Formula & Case & Method & Remark & Result \\
\hline
gaseous BCl3(py) & name: trichloro(pyridine)boron & binary-encounter-Bethe (BEB) theory on G0W0 levels//ωB97X-D3(BJ) & not checked against measurements & total electron-impact ionization cross section at 12 eV 0.965 Å²; total electron-impact ionization cross section at 15 eV 4.01 Å²; total electron-impact ionization cross section at 20 eV 9.58 Å²; total electron-impact ionization cross section at 30 eV 17.6 Å²; total electron-impact ionization cross section at 50 eV 24.1 Å²; total electron-impact ionization cross section at 70 eV 25.2 Å² \\
gaseous WCl5(OEt) & name: pentachloro(ethoxo)tungsten & binary-encounter-Bethe (BEB) theory on G0W0 levels//ωB97X-D3(BJ) & not checked against measurements & total electron-impact ionization cross section at 12 eV 0.648 Å²; total electron-impact ionization cross section at 15 eV 4.13 Å²; total electron-impact ionization cross section at 20 eV 11.2 Å²; total electron-impact ionization cross section at 30 eV 20.7 Å²; total electron-impact ionization cross section at 50 eV 28.2 Å²; total electron-impact ionization cross section at 70 eV 29.6 Å² \\
gaseous SeO2Br2 & name: dibromodioxoselenium & binary-encounter-Bethe (BEB) theory on Hartree-Fock orbitals with an ωB97M-V threshold & not checked against measurements & total electron-impact ionization cross section at 12 eV 0.0232 Å² \\
gaseous NH2F & name: fluoroamine & binary-encounter-Bethe (BEB) theory on G0W0 levels//ωB97X-D3(BJ) & not checked against measurements & total electron-impact ionization cross section at 12 eV 0.0249 Å²; total electron-impact ionization cross section at 15 eV 0.222 Å²; total electron-impact ionization cross section at 20 eV 0.789 Å²; total electron-impact ionization cross section at 30 eV 1.98 Å²; total electron-impact ionization cross section at 50 eV 3.24 Å²; total electron-impact ionization cross section at 70 eV 3.72 Å² \\
gaseous AlH3(NMe3) & name: trihydrido(trimethylamine)aluminium & binary-encounter-Bethe (BEB) theory on G0W0 levels//ωB97X-D3(BJ) & not checked against measurements & total electron-impact ionization cross section at 12 eV 0.848 Å²; total electron-impact ionization cross section at 15 eV 2.51 Å²; total electron-impact ionization cross section at 20 eV 6.13 Å²; total electron-impact ionization cross section at 30 eV 11.2 Å²; total electron-impact ionization cross section at 50 eV 15.0 Å²; total electron-impact ionization cross section at 70 eV 15.5 Å² \\
gaseous SF & name: sulfur monofluoride & binary-encounter-Bethe (BEB) theory on G0W0 levels//ωB97X-D3(BJ) & not checked against measurements & total electron-impact ionization cross section at 12 eV 0.198 Å²; total electron-impact ionization cross section at 15 eV 0.680 Å²; total electron-impact ionization cross section at 20 eV 1.50 Å²; total electron-impact ionization cross section at 30 eV 2.90 Å²; total electron-impact ionization cross section at 50 eV 4.14 Å²; total electron-impact ionization cross section at 70 eV 4.49 Å² \\
gaseous PbF2 & name: lead difluoride & binary-encounter-Bethe (BEB) theory on G0W0 levels//ωB97X-D3(BJ) & not checked against measurements; too low, as an outer core shell is left out & total electron-impact ionization cross section at 12 eV 0.0177 Å²; total electron-impact ionization cross section at 15 eV 0.510 Å²; total electron-impact ionization cross section at 20 eV 1.78 Å²; total electron-impact ionization cross section at 30 eV 3.69 Å²; total electron-impact ionization cross section at 50 eV 5.45 Å²; total electron-impact ionization cross section at 70 eV 6.05 Å² \\
gaseous AlO(OH) & name: hydroxooxoaluminium & binary-encounter-Bethe (BEB) theory on G0W0 levels//ωB97X-D3(BJ) & not checked against measurements & total electron-impact ionization cross section at 12 eV 0.422 Å²; total electron-impact ionization cross section at 15 eV 1.26 Å²; total electron-impact ionization cross section at 20 eV 2.70 Å²; total electron-impact ionization cross section at 30 eV 4.68 Å²; total electron-impact ionization cross section at 50 eV 6.40 Å²; total electron-impact ionization cross section at 70 eV 6.85 Å² \\